Q: What does HSE06 on r²SCAN geometries give for an O atom (bonded to 1 In, 2 Ga and 1 Zn at 1.90 to 2.17 Å) (the higher in coupling of 2 such) in reduced-density amorphous InGaZnO₄ (ρ = 5.53 g cm⁻³) (pristine, quenched model 5) (remark: such values missed their lab check; a learned potential made the glass)?
A: The quadrupole coupling C_Q of ¹⁷O is 2.49 MHz.